Calculated properties

formula	space group	system	functional	result
WMo3Cu2Al10	Cmmm	point defect Al_Mo⁰ (next to 12 Al), 32-atom cell, from the pure elements	r2SCAN	ΔE_f 2.55 eV
Ta4Nb4Ru	I4/mmm	-	r2SCAN	calculated VBM–CBM gap 0.00 eV
AuCoO2	R-3m	(11-20) slab, 12.9 Å film	HISS	magnetization M 0.22 μB/atom
GeSiC3	Cm	point defect B_C (site 6 of 6), 1 in 18	SCAN+rVV10	DOS near E_F (about ±0.4 eV) 0.073 states/eV per atom